r2SCAN run on CaCd2O3 (space group Immm, #71), temperature: 900, carriers: holes, doping: 19 finished: hole drift mobility along the second-best axis at T = 900 K from AMSET = 1 cm²/(V s), relative contribution of polar optical phonons to hole scattering in the pure crystal at 900 K = 98 %, polar optical phonon scattering rate of holes in the pure crystal at 900 K = 806.1 per ps, μh (p = 10¹⁹ cm⁻³, 900 K, AMSET) = 1 cm²/(V s), p-type conductivity at p = 10¹⁹ cm⁻³ and 900 K (AMSET) = 2 S/cm, (S²σ)_max for hole doping along the highest-PF axis (AMSET, T = 900 K) = 22.0 μW/(cm K²)